DFT (PBEsol) predicts that GeSiN$_2$O in Cc has a density ρ of 3.724 g/cc, a mean nearest-neighbour distance of 1.709 angstrom, a length of lattice vector a of 11.47 angstrom, a b-axis length of 9.167 angstrom, a c lattice constant of 5.636 angstrom and a β (conventional cell) of 119.4 deg.
PW91 gives ordered Sb$_2$Se$_{0.5}$Te$_{2.5}$ in C2/m (uniaxial [100] strain of -0.5%) a calculated bandgap of 0.00 eV.
DFT (PBE) predicts that NaLiTa2Se6 in R3 has a formation energy of -0.73 eV per atom.
SevenNet-0 (machine-learned potential) predicts that SnZrSr$_2$O$_6$ in I4/m has a V/N of 14.1 A^3/atom.
DFT (PBE) predicts that an atomically thin sheet of SnTiS$_4$ has an electron affinity of 6.34 eV.
MACE-MPA-0 (machine-learned potential) predicts that VMoCo$_2$P$_4$ in P$\bar{6}$m2 (uniaxial [0001] strain of +1.5%) has an energy relative to the unstrained structure of 2.315 meV per atom and an applied uniaxial stress (σ > 0 for tension) of 3.899 GPa.
SevenNet-l3i5 (machine-learned potential) gives ordered Mg$_{0.2}$Cd$_{0.8}$O in P6$_3$mc a lowest zone-center optical phonon frequency (negative if imaginary) of 20.21 cm-1.
PET-OMAD-S (machine-learned potential) predicts that AlIn$_4$AsSb$_4$ in R$\bar{3}$m has a formation energy of 0.00 eV per atom.
DFT (PBEsol) gives an atomically thin sheet of tantalum diselenide (TaSe$_2$) (uniaxial strain of +1.5% parallel to the shortest primitive vector, no Poisson relaxation) a lowest zone-center optical phonon frequency (negative if imaginary) of 133.4 cm-1.
DFT (PBEsol) predicts that an atomically thin sheet of tin disulfide (SnS$_2$) (uniaxial Δa/a$_0$ = +4%, with a the shortest lattice vector) has an electron affinity of 5.50 eV.
DFT (PBE) gives ZrBaPI in R3m (-2.4% biaxial strain parallel to (10$\bar{1}$0), zero out-of-plane strain) a N(E) within ~0.2 eV of E$_F$ of 0.357 states/eV per atom.
DFT (PBEsol) predicts that TlLa$_3$ in Pm$\bar{3}$m (+0.5% (001) biaxial strain) has a calculated bandgap of 0.00 eV. As measured, unstrained TlLa3 (L1_2, AuCu3 type, Pm-3m) has a band gap of 0 eV (a metal, no gap).
PBE+D3(BJ) gives Mo3ReS6Se2 in P-6m2 (+1.5% uniaxial strain along [1-100], other dimensions held) a N(E) within ~0.4 eV of E$_F$ of 0.238 states/eV per atom, a spin polarization near the Fermi level of 18.63 %, a largest local magnetic moment (spin contribution) of 0.319 Bohr magnetons, an energy relative to the unstrained structure of 1.871 meV per atom and an applied uniaxial stress (σ > 0 for tension) of 2.252 GPa.
PBE0@PBE predicts that SnZr$_3$Ba$_4$O$_{12}$ in P4/mmm (+2% (001) biaxial strain) has a calculated E$_g$^dir of 5.284 eV.
DFT-LDA predicts that wurtzite ZnO in P63mc (-1.5% uniaxial strain along [0001]) has an energy relative to the unstrained structure of 1.099 meV per atom and an applied uniaxial stress (σ > 0 for tension) of -1.938 GPa.
DFT (PBE) gives Pb$_7$Cr$_2$YLa$_2$ in Cmmm a net spin moment of 0.61 μB per atom.
rev-vdW-DF2 predicts that NbPI in P-6m2 (at 2 GPa) has a volume change of -12.90 %.
SevenNet-l3i5 (machine-learned potential) predicts that cadmium aluminate (CdAl$_2$O$_4$) in Imma has a bulk modulus of 187 GPa.
LAK gives NbZrCN in R3m a formation energy of -1.13 eV per atom.
DFT (PBE) gives AlPbLi$_2$ in P4/mmm (remark: doubtful) a length of lattice vector a of 4.751 angstrom and a c lattice constant of 3.389 angstrom.
DFT (PBEsol) predicts that TiZrCr$_2$N$_4$ in Pmm2 has a V/N of 9.6 A^3/atom.
PBE+D3(BJ) predicts that rutile germanium dioxide (relaxed from the Pnnm structure) has an energy relative to the rutile phase of 0.000 meV per atom.
r2SCAN meta-GGA gives α-titanium (+1.5% (0001) biaxial strain) a N(E) within ~0.2 eV of E$_F$ of 0.912 states/eV per atom, a ⟨v$_F$⟩ of 3.172 10⁵ m/s, an energy relative to the unstrained structure of 5.149 meV per atom and an average in-plane stress (tensile positive) of 3.101 GPa.
DFT (PBE) predicts that Sn3GeSi2N8 in Pm (+1.5% biaxial strain in the (100) plane) has a V/N of 14.2 A^3/atom.